DFT results

## SnGeN2 in Ima2
TASK results
mean electron mass: 0.27 electron masses

## Tl2PtCl5Br in No. 107, (100) surface, 13.8 Å thick layer
HSE06 results
surface energy: 0.07 J/m²

## La6RhTe2 in P31m
PBEsol results
density of states within about 0.4 eV of the Fermi level: 0.982 states/eV per atom

## Cd4Hg2Se5Te in Cm
HSE06 results
density: 6.299 g/cm³
mean distance to the nearest neighbour: 2.681 Å
lattice constant a: 16.27 Å
lattice constant b: 4.407 Å
lattice constant c: 10.48 Å
β of the conventional cell: 105.5 °